Simulation summary

CaPtSb (Pnma) was studied in hybrid DFT (HSE06), where its mean density of states in a window of roughly ±0.4 eV centred on E_F equals 0.317 states/eV per atom.

The neutral point defect Pd_Au (7-fold site) in Ba6PdAu2Ag (R3) (calculated in a cell of 30 atoms) was studied in DFT-PBEsol, where its mean density of states in a window of roughly ±0.4 eV centred on E_F equals 0.675 states/eV per atom.

Within hybrid DFT (HSE06), the PtPd6Ag2 (100) surface (C2/m) (d_slab = 4.1 Å) is found to have a work function of 4.5 eV.

Within HSE12s, MgAg8Sn2 (C2/m) is found to have a mean density of states in a window of roughly ±0.4 eV centred on E_F of 0.233 states/eV per atom.

AlB2-type BaGa2 was studied in r2SCAN+rVV10, where its enthalpy of formation equals -0.6 eV per atom.

Within AM05, the neutral point defect v_Mo in WMoGe2Si2 (Amm2) (pure-element reservoirs, 36-atom supercell) (remark: doubtful: it includes the strain energy of another functional's geometry) is found to have an energy of formation of 3.0 eV.

Within AM05, RuRhAl2 (P4/mmm) is found to have a mean density of states in a window of roughly ±0.4 eV centred on E_F of 0.454 states/eV per atom.

Within WC, the neutral point defect v_Al (site 1 of 6) in Ru3NiAl6 (Amm2) (pure-element reservoirs, 30-atom supercell) (remark: doubtful: it includes the strain energy of another functional's geometry) is found to have an energy of formation of 3.6 eV.

Within BEEF-vdW, TaPd9Zn2 (P4/mmm) is found to have a mean density of states in a window of roughly ±0.4 eV centred on E_F of 0.709 states/eV per atom.

Ti substituting for Ca in Ca2CoC (I-42d) (1 in 12) was studied in hybrid DFT (HSE06), where its substitutional energy equals 0.4 eV.

BaPtBi3 (Pmn21) was studied in hybrid DFT (HSE06) (remark: doubtful: it includes the strain energy of another functional's geometry), where its enthalpy of formation equals -0.6 eV per atom.

Within HSE03, the ZrS (100) surface (P4/nmm) (d_slab = 8.9 Å) is found to have a calculated bandgap energy of 0.0 eV. As measured, bulk ZrS (NaCl type, Fm-3m) has a band gap of 0 eV (a metal, no gap).

Within DFT-PBEsol, NbAu4 (I4/m) is found to have a mean density of states in a window of roughly ±0.2 eV centred on E_F of 0.918 states/eV per atom.

Within DFT (r2SCAN), MgGeO3 (Cm) is found to have an enthalpy of formation of -2.2 eV per atom. Experimentally, MgGeO3 (phase not stated) has a formation enthalpy of -1208.3 kJ/mol, or -2.5046 eV/atom (298 K).

MoNiSi (Pnma) was studied in SOGGA, where its mean density of states in a window of roughly ±0.4 eV centred on E_F equals 0.710 states/eV per atom.

Within DFT (LDA), a neutral C vacancy in Y2CI2 (R-3m) (35-atom cell) (remark: doubtful) is found to have a net spin magnetization integrated over the cell of 0.000 μ_B.